Calculated properties

Al4C2Ge (R3m) was studied in PET-MAD-S 1.6 (machine-learned potential) (remark: without LO-TO splitting), where its top zone-centre optical mode equals 831 1/cm.

PbSi5C5Sn (P3m1) ((0001) in-plane biaxial strain of +0.8%) was studied in DFT (LDA), where its average DOS within approximately ±0.4 eV of the Fermi level equals 0.138 states/eV per atom.

CrTaN2 (P4/mmm) (spins antiparallel between neighbouring (110) planes) was studied in DFT-PBE, where its average DOS within approximately ±0.4 eV of the Fermi level equals 0.448 states/eV per atom, its largest local spin magnetic moment μ_spin equals 2.598 μB and its energy relative to the FM-initialized state equals -37.96 meV per Cr atom.

Within SevenNet-l3i5 (machine-learned potential), Cd7S3Se2Te2 (Imm2) ((010) in-plane biaxial strain of +1%) is found to have an average volume per atom of 30 Å^3/atom.